With HSE06 with spin–orbit coupling, we obtain for valence-band holes in orthorhombic SrCaSn2O6 in Pmn2_1, no. 31 a Seebeck coefficient at 300 K (doping 1e+18 per cm³) of 694 μV/K, a Seebeck coefficient at 300 K (doping 1e+19 per cm³) of 496 μV/K, a Seebeck coefficient at 300 K (doping 1e+20 per cm³) of 301 μV/K and a Seebeck coefficient at 300 K (doping 1e+21 per cm³) of 132 μV/K.
With HSE06 with spin–orbit coupling, we obtain for valence-band holes in trigonal Bi4In2S9 in P-3c1, no. 165 a Seebeck coefficient at 300 K (doping 1e+21 per cm³) of 18 μV/K.
Calculations on holes in InAsTe3 in P21/m with HSE06 with spin–orbit coupling yield a Seebeck coefficient at 300 K (doping 1e+18 per cm³) of 10 μV/K.
With r²SCAN with spin–orbit coupling, we obtain for valence-band holes in hexagonal YPtAs in P6_3/mmc, no. 194 (remark: The undoped crystal's own electrons and holes change the coefficient by 10 μV/K or more up to 10²¹ per cm³ at 300 K, up to 10²¹ at 600 K and up to 10²¹ at 900 K, and the second set's often at heavier doping and lower temperature too. Those values, of which some even have their sign reversed, hang on the overlap, and on giving electrons and holes the same relaxation time. r2SCAN can close a real gap) a Seebeck coefficient at 300 K (doping 1e+18 per cm³) of -7 μV/K.
Calculations on valence-band holes in orthorhombic LiLaGe2 in Pnma, no. 62 with HSE06 with spin–orbit coupling yield a Seebeck coefficient at 300 K (doping 1e+18 per cm³) of 4 μV/K, a Seebeck coefficient at 300 K (doping 1e+19 per cm³) of 4 μV/K and a Seebeck coefficient at 300 K (doping 1e+21 per cm³) of 6 μV/K.
Calculations on valence-band holes in orthorhombic ZrP2 (zirconium diphosphide) in Pnma, no. 62 with HSE06 with spin–orbit coupling yield a Seebeck coefficient at 300 K (doping 1e+18 per cm³) of -1 μV/K, a Seebeck coefficient at 300 K (doping 1e+19 per cm³) of -1 μV/K and a Seebeck coefficient at 300 K (doping 1e+20 per cm³) of -2 μV/K.
With r²SCAN with spin–orbit coupling, we obtain for valence-band holes in beta-gallium monosulfide a Seebeck coefficient at 300 K (doping 1e+21 per cm³) of 29 μV/K.
With HSE06 with spin–orbit coupling, we obtain for holes in Ba2LuSbO6 in Fm-3m a Seebeck coefficient at 300 K (doping 1e+18 per cm³) of 747 μV/K, a Seebeck coefficient at 300 K (doping 1e+19 per cm³) of 549 μV/K, a Seebeck coefficient at 300 K (doping 1e+20 per cm³) of 352 μV/K and a Seebeck coefficient at 300 K (doping 1e+21 per cm³) of 164 μV/K.
With r²SCAN with spin–orbit coupling, we obtain for valence-band holes in orthorhombic germanium disulphide in Fdd2, no. 43 (remark: The holes are so heavy that they may hop rather than move in bands, which the calculation assumes) a Seebeck coefficient at 300 K (doping 1e+18 per cm³) of 753 μV/K, a Seebeck coefficient at 300 K (doping 1e+19 per cm³) of 554 μV/K, a Seebeck coefficient at 300 K (doping 1e+20 per cm³) of 357 μV/K and a Seebeck coefficient at 300 K (doping 1e+21 per cm³) of 168 μV/K.
Calculations on electron transport in monoclinic LaSnF7 in P2_1/c, no. 14 with HSE06 with spin–orbit coupling yield a Seebeck coefficient at 300 K (doping 1e+21 per cm³) of -7 μV/K.
Calculations on valence-band holes in rhombohedral YBiMg2O6 in R3, no. 146 with HSE06 with spin–orbit coupling (remark: The holes are so heavy that they may hop rather than move in bands, which the calculation assumes) yield a Seebeck coefficient at 300 K (doping 1e+18 per cm³) of 836 μV/K, a Seebeck coefficient at 300 K (doping 1e+19 per cm³) of 638 μV/K, a Seebeck coefficient at 300 K (doping 1e+20 per cm³) of 440 μV/K and a Seebeck coefficient at 300 K (doping 1e+21 per cm³) of 243 μV/K.
With r²SCAN with spin–orbit coupling, we obtain for valence-band holes in triclinic C11H9CuIN3O in P-1, no. 2 (remark: The undoped crystal's own electrons and holes change the coefficient by 10 μV/K or more up to 10¹⁹ per cm³ at 900 K, and the second set's often at heavier doping and lower temperature too. Those values, of which some even have their sign reversed, hang on the gap, and on giving electrons and holes the same relaxation time. r2SCAN usually makes a gap too narrow. HSE06 gives these bands a gap of 2.62 eV; The holes are so heavy that they may hop rather than move in bands, which the calculation assumes) a Seebeck coefficient at 300 K (doping 1e+21 per cm³) of 71 μV/K.
With r²SCAN with spin–orbit coupling, we obtain for electron transport in hexagonal K5AuAs2 in P6_3/mmc, no. 194 (remark: The undoped crystal's own electrons and holes change the coefficient by 10 μV/K or more up to 10¹⁸ per cm³ at 900 K, and the second set's often at heavier doping and lower temperature too. Those values hang on the gap, and on giving electrons and holes the same relaxation time. r2SCAN usually makes a gap too narrow. HSE06 gives these bands a gap of 1.00 eV) a Seebeck coefficient at 300 K (doping 1e+20 per cm³) of -44 μV/K.
Calculations on holes in 6H-ZnS in P63mc with r²SCAN with spin–orbit coupling yield a Seebeck coefficient at 300 K (doping 1e+18 per cm³) of 562 μV/K.
With HSE06 with spin–orbit coupling, we obtain for holes in ZnGeO3 in Pnma a Seebeck coefficient at 300 K (doping 1e+18 per cm³) of 730 μV/K, a Seebeck coefficient at 300 K (doping 1e+19 per cm³) of 532 μV/K, a Seebeck coefficient at 300 K (doping 1e+20 per cm³) of 336 μV/K and a Seebeck coefficient at 300 K (doping 1e+21 per cm³) of 155 μV/K.
Calculations on valence-band holes in rhombohedral BiInS2 in R-3m, no. 166 with HSE06 with spin–orbit coupling yield a Seebeck coefficient at 300 K (doping 1e+19 per cm³) of -1 μV/K.
With HSE06 with spin–orbit coupling, we obtain for electrons in ZnGeAsP in R3m a Seebeck coefficient at 300 K (doping 1e+18 per cm³) of -68 μV/K, a Seebeck coefficient at 300 K (doping 1e+19 per cm³) of -71 μV/K and a Seebeck coefficient at 300 K (doping 1e+20 per cm³) of -70 μV/K.
Calculations on holes in rhombohedral Sb2Se3 in R-3m with HSE06 with spin–orbit coupling yield a Seebeck coefficient at 300 K (doping 1e+21 per cm³) of 38 μV/K.
With HSE06 with spin–orbit coupling, we obtain for valence-band holes in tetragonal NbSiSb in P4/nmm, no. 129 a Seebeck coefficient at 300 K (doping 1e+20 per cm³) of -8 μV/K and a Seebeck coefficient at 300 K (doping 1e+21 per cm³) of 2 μV/K.
With r²SCAN with spin–orbit coupling, we obtain for holes in YWC2 in Pnma (remark: The undoped crystal's own electrons and holes change the coefficient by 10 μV/K or more up to 10²¹ per cm³ at 300 K, up to 10²¹ at 600 K and up to 10²¹ at 900 K, and the second set's often at heavier doping and lower temperature too. Those values, of which some even have their sign reversed, hang on the overlap, and on giving electrons and holes the same relaxation time. r2SCAN can close a real gap. HSE06 gives these bands no gap) a Seebeck coefficient at 300 K (doping 1e+18 per cm³) of -1 μV/K, a Seebeck coefficient at 300 K (doping 1e+19 per cm³) of -1 μV/K, a Seebeck coefficient at 300 K (doping 1e+20 per cm³) of -1 μV/K and a Seebeck coefficient at 300 K (doping 1e+21 per cm³) of -1 μV/K.
With HSE06 with spin–orbit coupling, we obtain for holes in NaTa3N5 in Cmcm a Seebeck coefficient at 300 K (doping 1e+18 per cm³) of 4 μV/K and a Seebeck coefficient at 300 K (doping 1e+19 per cm³) of 4 μV/K.
With r²SCAN with spin–orbit coupling, we obtain for electron transport in monoclinic Ba3Ca2Si2N6 in C2/c, no. 15 a Seebeck coefficient at 300 K (doping 1e+21 per cm³) of -24 μV/K.
Calculations on electron transport in rhombohedral Bi2Sb2Te3Se3 in R3m, no. 160 with r²SCAN with spin–orbit coupling (remark: The undoped crystal's own electrons and holes change the coefficient by 10 μV/K or more up to 10¹⁹ per cm³ at 300 K, up to 10¹⁹ at 600 K and up to 10²⁰ at 900 K, and the second set's often at heavier doping and lower temperature too. Those values, of which some even have their sign reversed, hang on the gap, and on giving electrons and holes the same relaxation time. r2SCAN usually makes a gap too narrow. HSE06 gives these bands a gap of 0.06 eV) yield a Seebeck coefficient at 300 K (doping 1e+18 per cm³) of -79 μV/K.
Calculations on valence-band holes in trigonal Sn2Sb2Te5 in P-3m1, no. 164 with r²SCAN with spin–orbit coupling (remark: The undoped crystal's own electrons and holes change the coefficient by 10 μV/K or more up to 10¹⁹ per cm³ at 300 K, up to 10²⁰ at 600 K and up to 10²⁰ at 900 K, and the second set's often at heavier doping and lower temperature too. Those values hang on the overlap, and on giving electrons and holes the same relaxation time. r2SCAN can close a real gap) yield a Seebeck coefficient at 300 K (doping 1e+21 per cm³) of 9 μV/K.